Simulation summary

formula	symmetry	functional	result
TlAc2PuO8	P2/m	r²SCAN	electron density of states mass 9.8 m_e; effective density of conduction states at 300 K 7.7e+20 per cm³; distance to the next conduction band of its spin 0.11 eV; hole mass 5.8 m_e; hole density of states mass 4.4 m_e; effective density of valence states at 300 K 2.3e+20 per cm³
Na3CeNp2N6	C2/m	r²SCAN	electrons per atom (filled shells, Ce 5d) 1.7; band centre from the Fermi level (filled shells, Ce 5d) -3.30 eV; electrons per atom (filled shells, Ce 4f) 1.0; band centre from the Fermi level (filled shells, Ce 4f) -1.93 eV; electrons per atom (filled shells, Np 6d) 1.8; band centre from the Fermi level (filled shells, Np 6d) -3.66 eV
Y2TaIr3	P63/mmc	r²SCAN	mean Bader basin volume (Y) 14.3 Å³; mean Bader basin volume (Ta) 15.2 Å³; mean Bader basin volume (Ir) 22.8 Å³
La3Zn2	I4/mmm	r²SCAN	magnetisation 0.042 T; spin polarisation at Fermi level 17 %
Er3CoGaS7	P63	r²SCAN	mean Bader basin volume (Er) 14.8 Å³; mean Bader basin volume (Co) 10.4 Å³; mean Bader basin volume (Ga) 11.3 Å³; mean Bader basin volume (S) 24.8 Å³
NbZn2	Fd-3m	r²SCAN	shear modulus 96.5 GPa; Young's modulus 240 GPa; Poisson ratio 0.24; density 8.41 g/cm³; hydrostatic bulk modulus 156 GPa; universal anisotropy index 0.01
TaFeOsGa	F-43m	r²SCAN	r2SCAN gap without the coupling 0.42 eV
GaTaO4	C2/m	r²SCAN	distance to the next valence band 0.01 eV